crystal  space group  functional  result
ZrFeP  P-62m  r2SCAN meta-GGA  field gradient Vzz (Zr) 2.68 ×10²¹ V/m²; field gradient's asymmetry (Zr) 0.49; quadrupole coupling size (Zr) 11.4 MHz; highest NQR line (Zr) 3.28 MHz; field gradient Vzz (Fe) -1.26 ×10²¹ V/m²; field gradient's asymmetry (Fe) 0.85
LiSr<sub>2</sub>TcN<sub>4</sub>  No. 11  r2SCAN meta-GGA  field gradient Vzz (Li) 0.056 ×10²¹ V/m²; field gradient's asymmetry (Li) 0.29; quadrupole coupling size (Li) 0.054 MHz; highest NQR line (Li) 0.028 MHz; field gradient Vzz (Tc) -3.05 ×10²¹ V/m²; field gradient's asymmetry (Tc) 0.84
CeZrGe<sub>2</sub>O<sub>8</sub>  No. 119  r2SCAN meta-GGA  field gradient Vzz (Ce) 13.3 ×10²¹ V/m²; field gradient's asymmetry (Ce) 0.00; field gradient Vzz (Zr) 2.91 ×10²¹ V/m²; field gradient's asymmetry (Zr) 0.00; quadrupole coupling size (Zr) 12.4 MHz; highest NQR line (Zr) 3.72 MHz
SnTaV<sub>2</sub>O<sub>8</sub>  No. 65  r²SCAN+U  field gradient Vzz (V) -8.02 ×10²¹ V/m²; field gradient's asymmetry (V) 0.62; quadrupole coupling size (V) 10.1 MHz; highest NQR line (V) 2.08 MHz
Ba6SbS2Cl3  C2/m  r²SCAN+rVV10  field gradient Vzz (Sb) 3.17 ×10²¹ V/m²; field gradient's asymmetry (Sb) 0.12; quadrupole coupling size (Sb) 41.7 MHz; highest NQR line (Sb) 12.5 MHz; field gradient Vzz (S) 1.28 ×10²¹ V/m²; field gradient's asymmetry (S) 0.03
Na<sub>2</sub>SrCdAs<sub>2</sub>  No. 26  r²SCAN+rVV10  field gradient Vzz (Sr) 2.92 ×10²¹ V/m²; field gradient's asymmetry (Sr) 0.23; quadrupole coupling size (Sr) 21.5 MHz; highest NQR line (Sr) 3.57 MHz; field gradient Vzz (Cd) -5.99 ×10²¹ V/m²; field gradient's asymmetry (Cd) 0.94
CsRa2Ni2F9  R3m  r²SCAN+U  field gradient Vzz (Cs) 5.04 ×10²¹ V/m²; field gradient's asymmetry (Cs) 0.00; quadrupole coupling size (Cs) 0.418 MHz; highest NQR line (Cs) 0.090 MHz
Rb<sub>2</sub>PdVS<sub>4</sub>  No. 70  r²SCAN+rVV10  field gradient Vzz (Rb) 3.74 ×10²¹ V/m²; field gradient's asymmetry (Rb) 0.77; quadrupole coupling size (Rb) 12.1 MHz; highest NQR line (Rb) 6.60 MHz; field gradient Vzz (V) 2.26 ×10²¹ V/m²; field gradient's asymmetry (V) 0.77